compound	space group	method	formation energy [eV/atom]
Cu8As	I4/mmm	PBEsol	0.02